Calculated properties

| Formula | Space group | Case | Method | Remark | Result |
|---|---|---|---|---|---|
| amorphous Al₂O₃ layer on a bixbyite-structured In₂O₃(001) substrate | - | O atom (bonded to 2 Al at 1.77 to 1.79 Å and 2 In at 2.23 to 2.46 Å; 4.4 Å from the defect's centre; at the interface) at an O vacancy (charge +2; 1.2 Å into the amorphous Al2O3 from the interface) in a stack | r²SCAN ΔSCF on HSE06 geometries | atoms' shifts narrowly missed their lab check; one small model of the interface; not converged with the cell's size | core-level O 1s binding-energy shift (relative to the mean line inside the bixbyite In2O3 without the defect) 1.55 eV |
| SiO2 on the polar faces of Al0.25Ga0.75N | - | O atom (bonded to 2 Si at 1.61 to 1.62 Å with an angle of 130°; 6.2 Å into the amorphous SiO2 from the interface at the N face (000-1) of Al0.25Ga0.75N) in a stack | r²SCAN ΔSCF on HSE06 geometries | atoms' shifts narrowly missed their lab check; one small model of the interface | O 1s chemical shift from the average binding energy in the bulk-like region of the amorphous SiO₂ -0.03 eV |
| amorphous gallium zinc oxide with an atomic Ga:Zn ratio of 5:1 | - | O atom (neighbours Ga at 1.79 Å (which has 4 O), Ga at 1.88 Å (4 O), Ga at 1.91 Å (5 O)), defect-free, melt-quenched sample 2 | LAK ΔSCF on r²SCAN geometries | not checked against measurements; a learned potential made the glass | ΔBE(O 1s) relative to the O mean in the defect-free film 0.82 eV |
| amorphous Al2O3 between Mo(110) electrodes with 6.2 more O per nm² | - | O atom (bonded to 2 Al at 1.69 to 1.72 Å with an angle of 141°; 2.5 Å from the defect's centre; 2.6 Å into the amorphous Al2O3 from the electrode's outer plane) at a Mo vacancy (0.3 Å outside the electrode's outer plane) in a stack | r²SCAN ΔSCF | atoms' shifts narrowly missed their lab check; one small model of the interface; the stack has a lower, rebuilt form | O 1s BE shift vs. the same atom without the defect -0.73 eV |
| pristine tungsten (110) substrate | - | O atom (in ClMoO2; bonded to Mo, and to 2 W of the surface) of the adsorbed product of the step MoO2Cl2 → MoO2Cl* + Cl*, areal coverage of 0.88 per square nanometer | PBEsol ΔSCF on r²SCAN+rVV10 geometries | not checked against measurements; the product may have lower forms | O 1s core-level shift (CLS) from O bound to Mo in gas-phase MoO₂Cl₂ after conversion to the vacuum scale by adding the adsorbate-free surface's work function -2.68 eV |
| rutile tin dioxide | P4₂/mnm | zinc-hydrogen pair (Zn_Sn–Hᵢ), charge -1, atom: O with 1 H at 0.99 Å, 2 Sn at 2.10 to 2.14 Å and 1 Zn at 2.35 Å, 1.0 Å from the defect | r²SCAN ΔSCF | such values missed their lab check | binding-energy shift of the O 1s photoemission peak from its position in the defect-free material 1.19 eV; O 1s initial-state CLS vs. defect-free bulk 0.66 eV; ΔE_B(O 1s) due to final-state effects (vs. the pristine host) 0.53 eV |
| amorphous Ga-Zn oxide (Ga:Zn = 1:2) | - | O atom (neighbours Ga at 1.83 Å (which has 4 O), Zn at 1.90 Å (3 O), Zn at 2.01 Å (4 O); 2.82 Å from the defect) at an O vacancy (charge 0; the missing O was bonded to 1 Ga and 3 Zn; nearest metals Zn at 1.5 Å, Ga at 1.7 Å, Zn at 2.0 Å, Zn at 3.1 Å and Zn at 3.2 Å) | HSE06 ΔSCF on r²SCAN geometries | not checked against measurements; a learned potential made the glass | ΔBE(O 1s) relative to the O mean in the defect-free film -0.97 eV |
| amorphous ZrO2 on amorphous Al2O3 | - | O atom (bonded to 2 Al at 1.73 to 1.76 Å with an angle of 115°; 3.3 Å from the defect's centre; 4.7 Å into the amorphous Al2O3 from the interface) at an O vacancy (charge 0; 5.2 Å into the amorphous Al2O3 from the interface) in a stack | HSE06 ΔSCF | atoms' shifts narrowly missed their lab check; one small model of the interface | O 1s BE shift vs. the same atom without the defect -0.05 eV |
| anatase TiO2 | I41/amd | vacancy of Ti, charge -4, atom: O with 2 Ti at 1.81 to 1.83 Å, 2.0 Å from the defect | PBEsol ΔSCF on r²SCAN geometries | such values missed their lab check | binding-energy shift of the O 1s photoemission peak from its position in the defect-free material -0.66 eV |
| amorphous In-Ga-Zn-O (In:Ga:Zn = 1:1:2) | - | O atom (of a hydroxyl; neighbours Zn at 1.89 Å (which has 4 O), Zn at 1.94 Å (4 O), In at 2.29 Å (6 O); H at 1.002 Å; 1.0 Å from the defect) at interstitial H (charge -1; as a hydroxyl; nearest metals Zn at 2.6 Å, Zn at 2.6 Å, Ga at 2.6 Å, Ga at 2.6 Å and In at 2.9 Å) | r²SCAN ΔSCF | a learned potential made the glass; metals trap two of the electrons, and in HSE06 such forms are almost never as stable as charge +1; includes a lasting rearrangement of the glass; without the cell's charged background, about 0.2 eV higher per unit of positive charge | ΔBE(O 1s) relative to the O mean in the defect-free film 1.17 eV |
| low-density a-InGaZnO₄ model with ρ = 4.75 g·cm⁻³ | - | O atom (neighbours Ga at 1.96 Å (which has 4 O), Ga at 1.97 Å (4 O), Zn at 2.07 Å (3 O), Zn at 2.07 Å (4 O); 1.94 Å from the defect) at an O vacancy holding one H (charge +1; as H on metal; the missing O was bonded to 1 In, 1 Ga and 1 Zn; nearest metals Zn at 1.8 Å, Ga at 2.2 Å, In at 2.2 Å, Ga at 3.2 Å and Zn at 3.7 Å) | HSE06 ΔSCF on r²SCAN geometries | not checked against measurements; a learned potential made the glass; without the cell's charged background, about 0.2 eV higher per unit of positive charge | ΔBE(O 1s) relative to the O mean in the defect-free film 0.87 eV |
| amorphous In-Ga-Zn oxide (In:Ga:Zn = 2:1:3) | - | O atom (neighbours Zn at 1.91 Å (which has 4 O), Zn at 1.91 Å (4 O), Zn at 1.96 Å (4 O), Zn at 2.30 Å (5 O); 2.58 Å from the defect) at an O vacancy (charge +2; the missing O was bonded to 1 In and 2 Zn; nearest metals Zn at 2.2 Å, Zn at 2.3 Å, In at 2.4 Å, Zn at 3.1 Å and In at 3.1 Å) | HSE06 ΔSCF on r²SCAN geometries | not checked against measurements; a learned potential made the glass; without the cell's charged background, about 0.2 eV higher per unit of positive charge | ΔBE(O 1s) relative to the O mean in the defect-free film -0.29 eV |
| bare Ru(0001) | - | O atom (in CO; bonded to C) of the adsorbed product of the step Ni(CO)4 → Ni(CO)3* + CO*, coverage 0.99 per nm² | RPBE ΔSCF on r²SCAN+rVV10 geometries | not checked against measurements; the product may have lower forms | O 1s core-level shift (CLS) from O bound to C in gas-phase Ni(CO)₄ after conversion to the vacuum scale by adding the adsorbate-free surface's work function -3.54 eV |
| monoclinic zirconia | - | carbon-hydrogen pair (C_O–Hᵢ), charge +1, on the O site with 3 Zr at 2.05 to 2.16 Å, atom: O with 1 C at 1.50 Å and 3 Zr at 2.18 to 2.23 Å, 1.5 Å from the defect | PBEsol ΔSCF on r²SCAN geometries | such values missed their lab check | ΔE_B(O 1s) relative to the same site in the perfect lattice 1.89 eV; O 1s core-level shift with respect to the site-averaged pristine bulk value 1.67 eV |
| pristine copper (100) substrate | - | O atom (in ClMoO2; bonded to Mo, and to 2 Cu of the surface) of reacted MoO2Cl2 (split into ClMoO2 (on Cu) and Cl (on Cu)), areal coverage of 0.99 per square nanometer | PBEsol ΔSCF on r²SCAN+rVV10 geometries | not checked against measurements; other products may be lower | O 1s core-level shift (CLS) from O bound to Mo in gas-phase MoO₂Cl₂ after conversion to the vacuum scale by adding the adsorbate-free surface's work function -3.19 eV |
| amorphous In2O3 | - | O atom (of those within 4 Å) whose 1s level changes most at an O vacancy holding two H (charge 0) | LAK ΔSCF on r²SCAN geometries | not checked against measurements; a learned potential made the glass; some sites aren't minima in HSE06; some sites include a lasting rearrangement of the glass | site-averaged O 1s CLS (4 sites, site BE minus mean O BE in the defect-free film) -0.06 eV; XPS binding-energy shift of O 1s from the oxygen average in the defect-free film (lowest value among 4 sites) -0.34 eV; highest of 4 site-resolved oxygen 1s binding-energy shifts, with the oxygen mean in the defect-free film taken as zero 0.25 eV; O 1s ΔBE spread (1σ over 4 sites) 0.25 eV |
| TaN(001)/amorphous Al₂O₃/TaN(001) with an excess of 4.8 O atoms nm⁻² | - | O atom (bonded to 4 Al at 1.82 to 1.96 Å; 4.3 Å into the amorphous Al2O3 from the electrode's outer plane) in a stack | PBEsol ΔSCF on r²SCAN geometries | atoms' shifts narrowly missed their lab check; one small model of the interface; the stack has a lower, rebuilt form; the shift's zero is unsure by a few tenths of an eV | O 1s XPS chemical shift referenced to the average binding energy of amorphous Al₂O₃ sites 3 to 5.5 Å from the metal -0.05 eV; O 1s binding energy shift due to initial-state effects, relative to the mean over O atoms in the amorphous Al₂O₃ lying 3 to 5.5 Å from the metal -0.09 eV; O 1s final-state shift vs. the mean BE in a-Al₂O₃ at 3–5.5 Å from the metal 0.04 eV |
| o-Hf₀.₅Zr₀.₅O₂(100)/a-SiO₂ heterostructure | - | O atom (bonded to 2 Si at 1.62 Å with an angle of 122°; 6.2 Å into the amorphous SiO2 from the interface) in a stack | PBEsol ΔSCF on HSE06 geometries | atoms' shifts narrowly missed their lab check; one small model of the interface; the alloy is an ordered stand-in; includes this model's interface dipole | O 1s XPS chemical shift referenced to the mean line in the interior of the orthorhombic Hf₀.₅Zr₀.₅O₂ 1.74 eV; initial-state part of the O 1s shift (relative to the mean line inside the orthorhombic Hf0.5Zr0.5O2) -0.07 eV; final-state (screening) part of the O 1s shift (relative to the mean line inside the orthorhombic Hf0.5Zr0.5O2) 1.81 eV |
| ordered Hf₀.₅Zr₀.₅O₂ | Pc | gold atom occupying a hafnium lattice site (Au_Hf), polar orthorhombic phase, Hf and Zr in alternate (001) planes, charge +1, atom: O with 1 Hf at 2.02 Å and 2 Zr at 2.02 to 2.14 Å, 2.9 Å from the defect | HSE06 ΔSCF on r²SCAN geometries | such values missed their lab check | ΔE_B(O 1s) relative to the same site in the perfect lattice -0.49 eV; O 1s core-level shift with respect to the site-averaged pristine bulk value -0.24 eV |
| amorphous In-Ga-Zn oxide (In:Ga:Zn = 1:4:1) | - | O atom (neighbours Ga at 1.86 Å (which has 4 O), In at 2.06 Å (5 O), In at 2.15 Å (5 O)), defect-free, quenched sample 1 | LAK ΔSCF on r²SCAN geometries | not checked against measurements; a learned potential made the glass | ΔBE(O 1s) relative to the O mean in the defect-free film -0.03 eV |
| α-calcium fluoride | - | oxygen-vacancy pair (O_F–V_F), charge 0, atom: O with 4 Ca at 2.21 to 2.29 Å and 4 F at 2.85 Å, part of the defect | HSE06 ΔSCF on r²SCAN geometries | such values missed their lab check | O 1s core-level binding energy shift relative to substitutional O on the F site in charge state -1 0.70 eV |
| HfO2/SiO2 on Si(001) (model 2) | - | O atom (bonded to 2 Si at 1.60 to 1.68 Å with an angle of 146°; 3.0 Å from the defect's centre; 1.0 Å into the amorphous SiO2 from the Si/SiO2 interface at the channel's upper face) at a Si dangling bond (backed by three Si) (charge -1; 0.4 Å into the Si from the Si/SiO2 interface at the channel's upper face) in a stack | PBEsol ΔSCF on HSE06 geometries | atoms' shifts narrowly missed their lab check; one small model of the interface | O 1s BE shift vs. the same atom without the defect -0.44 eV; initial-state component of the O 1s CLS vs. the same atom in the defect-free cell -0.46 eV; final-state relaxation contribution to the O 1s BE shift vs. the same atom with no defect 0.02 eV |
| amorphous indium gallium oxide with an atomic In:Ga ratio of 3:1 | - | O atom (of a hydroxyl; neighbours Ga at 1.92 Å (which has 5 O), In at 2.14 Å (6 O), In at 2.25 Å (6 O); H at 1.021 Å; 1.02 Å from the defect) at interstitial H (charge +1; as a hydroxyl; nearest metals Ga at 2.4 Å, In at 2.5 Å, Ga at 2.5 Å, In at 2.5 Å and In at 2.6 Å) | r²SCAN ΔSCF | a learned potential made the glass; the structure isn't a minimum in HSE06; without the cell's charged background, about 0.2 eV higher per unit of positive charge | ΔBE(O 1s) relative to the O mean in the defect-free film 1.33 eV |
| wurtzite ZnO | P63mc | Ga on Zn's site next to a vacancy of Zn, charge -1, atom: O with 3 Zn at 1.88 to 1.89 Å, 2.1 Å from the defect | PBEsol ΔSCF on r²SCAN geometries | such values missed their lab check | binding-energy shift of the O 1s photoemission peak from its position in the defect-free material -1.41 eV |
| Ga₂O₃ in the amorphous phase | - | O atom (neighbours Ga at 1.86 Å (which has 4 O), Ga at 1.88 Å (5 O), Ga at 2.00 Å (6 O); H at 2.19 Å; 2.19 Å from the defect) at an O vacancy holding two H (charge 0; as two H on metals; the missing O was bonded to 4 Ga; nearest metals Ga at 1.8 Å, Ga at 2.1 Å, Ga at 2.2 Å, Ga at 2.3 Å and Ga at 3.2 Å) | r²SCAN ΔSCF | not checked against measurements; a learned potential made the glass | ΔBE(O 1s) relative to the O mean in the defect-free film -0.09 eV |
| amorphous In-Ga-Zn oxide (In:Ga:Zn = 3:2:1) | - | O atom (of those within 4 Å) whose 1s level changes most at interstitial H (charge -1) | r²SCAN ΔSCF | not checked against measurements; a learned potential made the glass; without the cell's charged background, about 0.2 eV higher per unit of positive charge; some sites aren't minima in HSE06; some sites include a lasting rearrangement of the glass; most sites probably have a lower form | site-averaged O 1s CLS (7 sites, site BE minus mean O BE in the defect-free film) -0.15 eV; XPS binding-energy shift of O 1s from the oxygen average in the defect-free film (lowest value among 7 sites) -0.84 eV; highest of 7 site-resolved oxygen 1s binding-energy shifts, with the oxygen mean in the defect-free film taken as zero 0.75 eV |
| a-HfO₂-coated a-Al₂O₃ | - | O atom (bonded to 3 Al at 1.78 to 2.01 Å and 1 Hf at 2.66 Å; 2.4 Å from the defect's centre; 1.5 Å into the amorphous Al2O3 from the interface) at an O vacancy (charge 0; 0.3 Å into the amorphous Al2O3 from the interface) in a stack | r²SCAN ΔSCF on HSE06 geometries | atoms' shifts narrowly missed their lab check; one small model of the interface; the band offset between the layers probably has the wrong sign | oxygen 1s binding energy minus its average over the interior of the amorphous HfO₂ lacking the defect 1.08 eV |
| structural model 2 of SiO₂ on (001)-oriented Si | - | O atom (bonded to 2 Si at 1.63 to 1.65 Å with an angle of 157°; 4.6 Å from the defect's centre; 0.5 Å into the amorphous SiO2 from the interface) at a regular Si-Si bond with added 2 F (charge 0; 1.1 Å into the Si from the interface) in a stack | PBEsol ΔSCF on HSE06 geometries | atoms' shifts narrowly missed their lab check; one small model of the interface | O 1s BE shift vs. the same atom without the defect -0.07 eV; initial-state component of the O 1s CLS vs. the same atom in the defect-free cell -0.06 eV; final-state relaxation contribution to the O 1s BE shift vs. the same atom with no defect -0.01 eV |
| amorphous In-Zn oxide (In:Zn = 1:2) | - | O atom (neighbours Zn at 1.92 Å (which has 3 O), Zn at 1.96 Å (4 O), Zn at 2.03 Å (4 O), Zn at 2.06 Å (5 O); 2.75 Å from the defect) at an O vacancy (charge +2; the missing O was bonded to 1 In and 3 Zn; nearest metals In at 2.3 Å, Zn at 2.4 Å, Zn at 2.5 Å, Zn at 2.7 Å and Zn at 3.3 Å) | HSE06 ΔSCF on r²SCAN geometries | not checked against measurements; a learned potential made the glass; without the cell's charged background, about 0.2 eV higher per unit of positive charge | ΔBE(O 1s) relative to the O mean in the defect-free film 0.50 eV |
| 4H-silicon carbide | - | nitrogen-oxygen pair (N_C–Oᵢ), 4H polytype, charge -1, on the C site with 4 Si at 1.89 Å, atom: O with 3 Si at 1.69 to 1.77 Å, part of the defect | r²SCAN ΔSCF | such values missed their lab check | O 1s core-level binding energy shift relative to substitutional O on the C site in charge state +2 -4.43 eV; initial-state component of the O 1s XPS chemical shift, referenced to oxygen substituting for carbon in the +2 charge state -5.41 eV; O 1s XPS shift due to final-state effects (referenced to oxygen substituting for carbon in the +2 charge state) 0.98 eV |
| α-alumina | - | platinum atom occupying an aluminum lattice site (Pt_Al), charge +1, atom: O with 3 Al at 1.89 to 2.06 Å and 1 Pt at 2.00 Å, 2.0 Å from the defect | PBEsol ΔSCF on r²SCAN geometries | such values missed their lab check | binding-energy shift of the O 1s photoemission peak from its position in the defect-free material 0.95 eV |
| TiN(001)/amorphous HfO₂/TiN(001) with an excess of 5.2 O atoms nm⁻² | - | O atom (bonded to 3 Hf at 2.05 to 2.09 Å; 4.1 Å into the amorphous HfO2 from the electrode's outer plane) in a stack | LAK ΔSCF on r²SCAN geometries | atoms' shifts narrowly missed their lab check; one small model of the interface; the stack has a lower, rebuilt form; the shift's zero is unsure by a few tenths of an eV | O 1s XPS chemical shift referenced to the average binding energy of amorphous HfO₂ sites 3 to 5.5 Å from the metal -0.11 eV |